DFT results

r2SCAN run on stishovite (silica) (remark: doubtful: it includes the strain energy of another functional's geometry) finished: relative energy vs. the P1 polymorph = 89.27 meV/atom